DFT results

Calculations on the reaction Cl* + AsH3 → AsH2* + HCl on chlorine-passivated Si<sub>0.5</sub>Ge<sub>0.5</sub>(100)-(2×1) surface with a single Cl on every dimer atom (1.22 nm² cell, gas at 10 Pa) with transition-state theory on HSE06-D3(BJ)//r²SCAN+rVV10 (remark: r2SCAN+rVV10 missed its lab check on sticking probabilities; one random arrangement of the alloy) yield a log10(r<sub>net</sub> / s⁻¹) per site at 150 °C, competing reactions neglected of -7.4, a log10(r<sub>net</sub> / s⁻¹) per site at 250 °C, competing reactions neglected of -5.7, a log10(r<sub>net</sub> / s⁻¹) per site at 350 °C, competing reactions neglected of -4.6 and a log10(r<sub>net</sub> / s⁻¹) per site at 450 °C, competing reactions neglected of -3.8.

With ωB97X-D3(BJ), we obtain for gaseous Co(CO)(NO)(PH3) (name: carbonyl(nitrosyl)(phosphine)cobalt) a ZPE correction of 1.159 eV.

Calculations on one yttrium atom on an unsupported 1H-MoS<sub>2</sub> monolayer with two neighbouring columns of sulfur removed with r²SCAN+rVV10 (remark: this method missed its lab check) yield an E<sub>TS</sub> − E<sub>free</sub> atom for penetration through the sheet of -3.08 eV, a relative energy of the pass-through transition state (zero: Y atom in its bulk) of 1.26 eV and a transition-state energy of through-layer migration, adatom on the pristine layer as reference of -0.44 eV.

Calculations on calcium- and zirconium-codoped wurtzite AlN, with 4.17% and 4.17% of cation sites occupied, respectively (stress-free, one quasi-random Al44Ca2Zr2N48 cell, single domain) with r2SCAN (remark: not checked against measurements) yield a stiffness coefficient C11 of 363 GPa, a stiffness coefficient C12 of 138 GPa, a stiffness coefficient C13 of 113 GPa, a stiffness coefficient C33 of 327 GPa and a stiffness coefficient C44 of 111 GPa.